We ran DFT (r2SCAN) on a dilute Cu impurity in TiTaN₂ in P4/mmm (remark: it replaces Ta; with a chemical potential of -1.56 eV for the replaced atom) and found that its heat of solution from its element is 0.32 eV.
When the (110) facet of Ca₅Te₃O₁₄ in Cmce (Ca-terminated, with half a layer of Ca₂O₂ and O beneath) is calculated with DFT (r2SCAN), the surface energy is 1.35 J/m2.
We ran r2SCAN+rVV10 with HSE06 band edges on Se vacancy in Sb8Se3S9 in P-1 (site 2i at 0.27 0.3 0.29, in the growth that favours it most) (remark: further charges may be stable) and found that its formation energy with Fermi level in mid gap is 0.80 eV.
When antisite S on the As sublattice (SAs) in InAsS₃ in Pnma is calculated with hybrid DFT (HSE06) (remark: further charges may be stable), the transition level above valence band (+1/-1) is 0.78 eV and the transition level below conduction band (+1/-1) is 0.88 eV.
When a Co interstitial defect (Coᵢ) in InAs is calculated with r2SCAN+rVV10 with HSE06 band edges (remark: further charges may be stable), the transition level above valence band (+2/+1) is 0.04 eV and the transition level below conduction band (+2/+1) is 0.38 eV.
We ran hybrid DFT (HSE06) on Tb substituting for Cd (TbCd) in BiCdS₂Br in C2/m (on the 2c site with fractional coordinates (0, 0, 0.5)) (remark: further charges may be stable; 4f levels left out) and found that its transition level above valence band (+1/0) is 2.58 eV and its transition level below conduction band (+1/0) is 0.00 eV.
When an O monovacancy (VO) in BaBiSbO₆ in P3̄1c (in equilibrium with the host's decomposition products) is calculated with r2SCAN with HSE06 band edges (remark: further charges may be stable), the formation energy with Fermi level in mid gap is 1.64 eV.
We ran DD-RSH-CAM on antisite S on the Cd sublattice (SCd) in Cd₄BeS₅ in I4̄ and found that its transition level above valence band (+1/0) is 0.97 eV, its transition level below conduction band (+1/0) is 2.17 eV, its transition level above valence band (0/-2) is 2.44 eV and its transition level below conduction band (0/-2) is 0.70 eV.
We ran r2SCAN+U on the (100) surface of Ti2VO5 in C2/c (ending in half a plane of VO over O) and found that its surface energy is 1.39 J/m2.
When the (010) facet of C₂H₆K₃O₈P in P1̄ (O-terminated, with K beneath, from the bulk band edges) is calculated with r2SCAN+rVV10, the electron affinity is 0.99 eV.
When the (301̄) facet of Fe₂InO₄ in P2/c (terminated by O (out of InO₂), with Fe, O (out of InO₂), Fe, O, InO (out of InO₂), O, Fe, O, InO (out of InO₂) and O beneath) is calculated with DFT (r2SCAN), the calculated gap at face is 0.17 eV.
When C₁₂H₈CoN₂O₆ in C2/c is calculated with r2SCAN+rVV10, the layer thickness between outermost nuclei is 4.57 Å, the layer strain when freed is -0.5 %, the layer spacing in the crystal is 5.32 Å and the shortest contact between layers is 2.16 Å.